First-principles data

1. CdSiAs2 in Pna2_1, no. 33, carriers: holes: HSE06 with spin-orbit coupling where it matters, averaged at 300 K, over all directions ⟨mh*⟩ (HSE06) 0.36 m₀
2. BaO3 in P-42_1m, no. 113: r2SCAN mass per unit volume 5.29 g/cm3, atomization energy per atom 4.09 eV per atom
3. Y2Ga3Al3B8O24 in P1, no. 1: HSE06 magnetic moment 0.0 μB/atom
4. GdCuMg14Se16 in Fmm2, element: Cu: a learned potential, harmonic, on a structure that the potential relaxed and DFT didn't minimum optical mode frequency at Γ from a machine-learning force field (MLFF, imaginary modes negative) -22 cm⁻¹, ω_max(Γ) (MLIP, no LO-TO splitting) 281 cm⁻¹, minimum phonon frequency over cell-doubling q-points with a machine-learned interatomic potential (negative values denote imaginary frequencies) -22 cm⁻¹, most negative phonon frequency (MLIP, 0 if no imaginary modes) -22 cm⁻¹, highest phonon wavenumber calculated with a machine-learning force field 333 cm⁻¹